Simulation summary

Compound, Space group, System, Method, Remark, Result
wurtzite GaN, P63mc, vacancy of Ga next to interstitial F, DFT-r2SCAN, v_Ga–F_i(-4) may not be converged; v_Ga–F_i can rearrange into a lower defect; F_i can rearrange into a lower defect, binding energy (positive if they attract) (v_Ga(-3) + F_i(-1) → v_Ga–F_i(-4)) -0.43 eV
wurtzite AlN, -, B–Ca defect pair (B_{Al}–Ca_{Al}), DFT-HSE06, -, binding energy (positive if they attract) (Fermi level at the valence band's top) 0.38 eV; binding energy (positive if they attract) (Fermi level at mid-gap) 0.37 eV; binding energy (positive if they attract) (Fermi level at the conduction band's bottom) 0.37 eV; binding energy (positive if they attract) (between neutral defects) 0.90 eV
monoclinic HfO2, -, Ba–In defect pair (Ba_{Hf}–In_{Hf}), DFT-HSE06, -, binding energy (positive if they attract) (Ba_Hf(-2) + In_Hf(-1) → Ba_Hf–In_Hf(-3)) -0.12 eV
HfZrO4, No. 7, "Mg–vacancy defect pair (Mg_{Hf}–V_{O}), ordered alloy", DFT-HSE06, -, binding energy (positive if they attract) (Fermi level at mid-gap) 1.48 eV; binding energy (positive if they attract) (Fermi level at the conduction band's bottom) -0.46 eV
A-La2O3, -, Al–Zr defect pair (Al_{La}–Zr_{La}), DFT-HSE06, the host may rearrange around Al_La–Zr_La(+2), binding energy (positive if they attract) (Fermi level at the host's own trapped hole's level) 0.16 eV
InGaZnO4, No. 10, "Hf–W defect pair (Hf_{In}–W_{In}), ordered alloy", PBE0, -, binding energy (positive if they attract) (Hf_In(+1) + W_In(+2) → Hf_In–W_In(+3)) -0.36 eV; binding energy (positive if they attract) (Hf_In(+1) + W_In(+1) → Hf_In–W_In(+2)) -0.15 eV
beta-Ga2O3, -, S–Ti defect pair (S_{O}–Ti_{Ga}), DFT-r2SCAN, -, binding energy (positive if they attract) (S_O(+2) + Ti_Ga(+1) → S_O–Ti_Ga(+3)) -0.83 eV; binding energy (positive if they attract) (S_O(0) + Ti_Ga(+1) → S_O–Ti_Ga(+1)) -0.31 eV; binding energy (positive if they attract) (S_O(0) + Ti_Ga(0) → S_O–Ti_Ga(0)) -0.16 eV
monoclinic ZrO2, -, Cl–F defect pair (Cl_{O}–F_{O}), DFT-HSE06, -, binding energy (positive if they attract) (Cl_O(+1) + F_O(+1) → Cl_O–F_O(+2)) 0.03 eV; binding energy (positive if they attract) (Cl_O(0) + F_O(+1) → Cl_O–F_O(+1)) 0.19 eV; binding energy (positive if they attract) (Cl_O(0) + F_O(0) → Cl_O–F_O(0)) 0.37 eV; binding energy (positive if they attract) (Cl_O(-1) + F_O(0) + e⁻ → Cl_O–F_O(-2)) 0.37 eV
argutite (GeO2), -, Ga–Si defect pair (Ga_{Ge}–Si_{Ge}), DFT-r2SCAN, -, binding energy (positive if they attract) (Ga_Ge(-1) + Si_Ge(0) → Ga_Ge–Si_Ge(-1)) 0.05 eV
diamond cubic Si, Fd-3m, Sn on Si's site next to interstitial Ni, DFT-HSE06, Sn_Si–Ni_i(0) is lower with its parts further apart, binding energy (positive if they attract) (Fermi level at mid-gap) -0.11 eV; binding energy (positive if they attract) (Fermi level at the conduction band's bottom) -0.11 eV; binding energy (positive if they attract) (between neutral defects) -0.11 eV
zinc-blende GaAs, -, O–vacancy defect pair (O_{As}–V_{As}), DFT-r2SCAN, the host may rearrange around O_As–v_As(0); O_As–v_As can rearrange into a lower defect; v_As can rearrange into a lower defect, binding energy (positive if they attract) (O_As(+1) + v_As(-1) → O_As–v_As(0)) 1.13 eV
4H-SiC, P63mc, As on Si's site next to Ti on Si's site, DFT-r2SCAN, -, binding energy (positive if they attract) (As_Si(+1) + Ti_Si(0) → As_Si–Ti_Si(+1)) -0.03 eV; binding energy (positive if they attract) (As_Si(+1) + Ti_Si(-1) → As_Si–Ti_Si(0)) 0.52 eV
beta-Si3N4, -, Ge–H defect pair (Ge_{Si}–H_{i}), PBE0, some electrons of Ge_Si–H_i(-3) may be the host's own, binding energy (positive if they attract) (Ge_Si(-2) + H_i(-1) → Ge_Si–H_i(-3)) -0.85 eV
tetragonal rutile SnO2, -, Nb–Zn defect pair (Nb_{Sn}–Zn_{Sn}), DFT-HSE06, -, binding energy (positive if they attract) (Nb_Sn(+1) + Zn_Sn(0) → Nb_Sn–Zn_Sn(+1)) 0.56 eV; binding energy (positive if they attract) (Nb_Sn(+1) + Zn_Sn(-1) → Nb_Sn–Zn_Sn(0)) 1.13 eV; binding energy (positive if they attract) (Nb_Sn(+1) + Zn_Sn(-2) → Nb_Sn–Zn_Sn(-1)) 1.47 eV
theta-Al2O3, -, F–Mg defect pair (F_{O}–Mg_{Al}), PBE0, -, binding energy (positive if they attract) (F_O(+1) + Mg_Al(0) → F_O–Mg_Al(+1)) 0.54 eV; binding energy (positive if they attract) (F_O(+1) + Mg_Al(-1) → F_O–Mg_Al(0)) 0.96 eV; binding energy (positive if they attract) (F_O(-1) + Mg_Al(-1) → F_O–Mg_Al(-2)) 0.28 eV
B1 MgO, -, H–H defect pair (H_{i}–H_{i}), PBE0, -, binding energy (positive if they attract) (H_i(+1) + H_i(+1) → H_i–H_i(+2)) -0.34 eV; binding energy (positive if they attract) (H_i(-1) + H_i(+1) → H_i–H_i(0)) 2.39 eV; binding energy (positive if they attract) (H_i(-1) + H_i(-1) → H_i–H_i(-2)) -0.03 eV
zinc-blende GaP, -, Mg–Zn defect pair (Mg_{Ga}–Zn_{Ga}), DFT-HSE06, -, binding energy (positive if they attract) (Mg_Ga(-1) + Zn_Ga(-1) + h⁺ → Mg_Ga–Zn_Ga(-1)) 0.04 eV; binding energy (positive if they attract) (Mg_Ga(-1) + Zn_Ga(-1) → Mg_Ga–Zn_Ga(-2)) -0.35 eV